Computed values

With DFT-HSE06, we obtain for Rb2Mg3SnAs4 (Cm) a theoretical band gap of 0.31 eV.
With r2SCAN+rVV10, we obtain for C12H10Cl3N2Sb (P-1) an elastic stiffness constant C11 of 60.3 GPa, an elastic stiffness constant C12 of 37.4 GPa, an elastic stiffness constant C13 of 4.3 GPa, an elastic stiffness constant C22 of 36.2 GPa, an elastic stiffness constant C23 of 6.1 GPa and an elastic stiffness constant C33 of 16.4 GPa.